ZrVSi2 (Pmn21) by PBE -> electronic density of states near the Fermi level (within about 0.2 eV) 0.654 states/eV per atom
ScHf3, slab cut parallel to the (0001) plane, ca. 10 Å thick, outermost hafnium exchanged for tantalum by PBE -> electronic density of states near the Fermi level (within about 0.2 eV) 1.204 states/eV per atom
La2NiS4 (I4/mmm) by r2SCAN -> electronic density of states near the Fermi level (within about 0.2 eV) 0.595 states/eV per atom, spin polarization P close to the Fermi level -48.03 %, highest spin moment of any atom 0.886 Bohr magnetons
(001) MoCo2B4 surface (Immm), d_slab = 6.2 Å by PBEsol -> electronic density of states near the Fermi level (within about 0.2 eV) 0.625 states/eV per atom
rock salt hafnium nitride (Fm-3m) by rVV10 -> electronic density of states near the Fermi level (within about 0.2 eV) 0.313 states/eV per atom, ⟨v_F⟩ 10.66 10⁵ m/s
(001) AuSn2 surface (I4/mmm), d_slab = 19.4 Å by rev-vdW-DF2 -> electronic density of states near the Fermi level (within about 0.2 eV) 0.402 states/eV per atom
WP (tungsten phosphide), slab cut parallel to the (100) plane, ca. 9 Å thick, outermost phosphorus exchanged for antimony by r2SCAN -> electronic density of states near the Fermi level (within about 0.2 eV) 0.565 states/eV per atom
Ag (R-3m), (0001) surface, 21.0 Å film by SCC-DFTB (tight binding) -> electronic density of states near the Fermi level (within about 0.2 eV) 0.342 states/eV per atom